Calculations on V_O near the a-Al2O3/bixbyite-In2O3(001) interface (2.4 Å into the bixbyite In2O3 from interface 1, total charge 0, reaction: the O vacancy + H2 → 2 H on its cations) with r2SCAN+rVV10 + transition-state theory with a kT/h prefactor (remark: one path at one site in one model; the products have a lower arrangement; not checked against measurements) yield a log10 kr (s⁻¹, ZPE-corrected, T = 125 °C) of -2.5 and a log10 kr (s⁻¹, ZPE-corrected, T = 400 °C) of 4.1.
Calculations on a regular Si-Si bond near the interface of SiO2 on Si0.75Ge0.25(001) strained to Si (1.6 Å into the Si0.75Ge0.25 from interface 1, total charge 0, reaction: Si-Si + HF → Si-F + H-Si) with RPBE + transition-state theory with a kT/h prefactor (remark: one path at one site in one model; the products have a lower arrangement; not checked against measurements) yield a log10 kr (s⁻¹, ZPE-corrected, T = 125 °C) of -3.0 and a log10 kr (s⁻¹, ZPE-corrected, T = 400 °C) of 3.7.
With r2SCAN + transition-state theory with a kT/h prefactor, we obtain for regular In-O bond near the a-Al2O3/a-InGaZnO4 interface (3.3 Å into the amorphous InGaZnO4 from interface 2, total charge 0, reaction: In-O + HF → In-F + H-O) (remark: one path at one site in one model; more than one step, with one saddle converged; not checked against measurements) a log10 kr (s⁻¹, ZPE-corrected, T = 125 °C) of 3.7 and a log10 kr (s⁻¹, ZPE-corrected, T = 400 °C) of 7.7.
Calculations on a Ga dangling bond (backed by two As and one O) near the interface of Al2O3 on cation-terminated In0.5Ga0.5As(001) (0.5 Å into the In0.5Ga0.5As from interface 2, the lower cation-terminated (001) face of In0.5Ga0.5As against Al2O3, total charge 0, reaction: Ga• + HCl → Ga-Cl + H) with HSE06 + transition-state theory with a kT/h prefactor (remark: one path at one site in one model; the dangling bond's spin starts on another atom; the released atom ends up bonded, not free; the products have a lower arrangement; not checked against measurements) yield a log10 kr (s⁻¹, ZPE-corrected, T = 125 °C) of -1.0 and a log10 kr (s⁻¹, ZPE-corrected, T = 400 °C) of 4.9.
Calculations on an O vacancy near the interface of amorphous SiO2 on amorphous InGaZnO4 (6.4 Å into the amorphous InGaZnO4 from interface 1, total charge +2, reaction: H in the O vacancy + H on a nearby anion → the vacancy + H2) with HSE06 + transition-state theory with a kT/h prefactor (remark: one path at one site in one model; not checked against measurements) yield a log10 kr (s⁻¹, ZPE-corrected, T = 125 °C) of 8.0 and a log10 kr (s⁻¹, ZPE-corrected, T = 400 °C) of 10.3.
Calculations on V_O defect in the interface region of a-HfO2 on a-InGaZnO4 (1.5 Å into the amorphous HfO2 from interface 2, total charge 0, reaction: the O vacancy + H2 → 2 H on its cations) with HISS + transition-state theory with a kT/h prefactor (remark: one path at one site in one model; not checked against measurements) yield a log10 kr (s⁻¹, ZPE-corrected, T = 125 °C) of -2.8 and a log10 kr (s⁻¹, ZPE-corrected, T = 400 °C) of 3.9.
Calculations on an N vacancy near the interface of Si2N2O on Si(001) (0.4 Å into the amorphous Si2N2O from interface 1, total charge +1, reaction: among the atoms of the N vacancy + H2, a step that breaks Si-Si and H-H and forms Si-H, Si-H and Si-H) with HISS + transition-state theory with a kT/h prefactor (remark: one path at one site in one model; a more direct path may be much lower; the H2 is bound to the site; not checked against measurements) yield a log10 kr (s⁻¹, ZPE-corrected, T = 125 °C) of -12.6 and a log10 kr (s⁻¹, ZPE-corrected, T = 400 °C) of -2.0.
Calculations on a C DB (C3≡C•, central C on a top-layer Si site) near the SiO2/4H-SiC interface (polar faces, model 4) (0.9 Å into the 4H-SiC from interface 1, the Si face, (0001), of 4H-SiC against SiO2, total charge +1, reaction: C-H + H on an anion → bare C + H2) with r2SCAN + transition-state theory with a kT/h prefactor (remark: one path at one site in one model; the same calculation in HSE06 missed its lab check) yield a log10 kr (s⁻¹, ZPE-corrected, T = 125 °C) of 0.5 and a log10 kr (s⁻¹, ZPE-corrected, T = 400 °C) of 5.8.
Calculations on an O vacancy near the interface of amorphous HfO2 on amorphous SiO2 (1.5 Å into the amorphous SiO2 from interface 1, total charge +2, reaction: H in the O vacancy + H on a nearby anion → the vacancy + H2) with HSE06 + transition-state theory with a kT/h prefactor (remark: one path at one site in one model; more than one step, with one saddle converged; not checked against measurements) yield a log10 kr (s⁻¹, ZPE-corrected, T = 125 °C) of -4.7 and a log10 kr (s⁻¹, ZPE-corrected, T = 400 °C) of 2.7.
With r2SCAN + transition-state theory with a kT/h prefactor, we obtain for a •N=Si2 center near the Si3N4 interface with polar Al0.25Ga0.75N surfaces (3.3 Å into the amorphous Si3N4 from interface 2, the N face, (000-1), of Al0.25Ga0.75N against Si3N4, total charge 0, reaction: N• + H2 → N-H + H) (remark: one path at one site in one model; the released atom ends up bonded, not free; more than one step, with one saddle converged; not checked against measurements) a log10 kr (s⁻¹, ZPE-corrected, T = 125 °C) of -6.1 and a log10 kr (s⁻¹, ZPE-corrected, T = 400 °C) of 1.9.
With HISS + transition-state theory with a kT/h prefactor, we obtain for V_O defect in the interface region of a-HfO2 on a-In3GaZn2O8 (1.2 Å into the amorphous In3GaZn2O8 from interface 1, total charge +1, reaction: H in the O vacancy → the vacancy + H on a nearby anion) (remark: one path at one site in one model; the products have a lower arrangement; not checked against measurements) a log10 kr (s⁻¹, ZPE-corrected, T = 125 °C) of 5.2 and a log10 kr (s⁻¹, ZPE-corrected, T = 400 °C) of 8.6.
With HSE06 + transition-state theory with a kT/h prefactor, we obtain for defect-free O site near the all-amorphous interface of HfO2 on InGa3Zn2O8 (4.0 Å into the amorphous InGa3Zn2O8 from interface 2, total charge +1, reaction: O-H → H on another O, sought towards the channel's middle) (remark: one path at one site in one model; the products have a lower arrangement; not checked against measurements) a log10 kr (s⁻¹, ZPE-corrected, T = 125 °C) of 10.6 and a log10 kr (s⁻¹, ZPE-corrected, T = 400 °C) of 11.8.
With RPBE + transition-state theory with a kT/h prefactor, we obtain for a Si dangling bond (backed by three Si, a model of the Pb1 centre) near the interface of Si4O5N2/Si(001) (1.0 Å into the Si from interface 2, total charge 0, reaction: Si-H + H2O → Si-OH + H2) (remark: one path at one site in one model; the bonds that change differ from those named; the products have a lower arrangement; not checked against measurements) a log10 kr (s⁻¹, ZPE-corrected, T = 125 °C) of -3.8 and a log10 kr (s⁻¹, ZPE-corrected, T = 400 °C) of 3.3.
With HSE06 + transition-state theory with a kT/h prefactor, we obtain for near-interface trivalent silicon (two Si back bonds, one O back bond), HfSiO4 on Si(001) (0.6 Å into the Si from interface 2, the lower (001) face of Si against HfSiO4, total charge 0, reaction: Si-H → bare Si + H in a nearby bond) (remark: one path at one site in one model; the products have a lower arrangement; this method missed its lab check) a log10 kr (s⁻¹, ZPE-corrected, T = 125 °C) of 7.0 and a log10 kr (s⁻¹, ZPE-corrected, T = 400 °C) of 9.6.
Calculations on the •Ga≡N3 defect near the Al2O3/Al0.25Ga0.75N(0001) interface (0.9 Å into the Al0.25Ga0.75N from interface 1, the Ga face, (0001), of Al0.25Ga0.75N against Al2O3, total charge 0, reaction: Ga• + NH3 → Ga-NH2 + H) with RPBE + transition-state theory with a kT/h prefactor (remark: one path at one site in one model; the released atom ends up bonded, not free; not checked against measurements) yield a log10 kr (s⁻¹, ZPE-corrected, T = 125 °C) of 8.6 and a log10 kr (s⁻¹, ZPE-corrected, T = 400 °C) of 10.6.
With r2SCAN + transition-state theory with a kT/h prefactor, we obtain for V_O defect in the interface region of a-Al2O3 on a-In3GaZn2O8 (2.1 Å into the amorphous Al2O3 from interface 2, total charge +2, reaction: H in the O vacancy + H on a nearby anion → the vacancy + H2) (remark: one path at one site in one model; not checked against measurements) a log10 kr (s⁻¹, ZPE-corrected, T = 125 °C) of 4.8 and a log10 kr (s⁻¹, ZPE-corrected, T = 400 °C) of 8.3.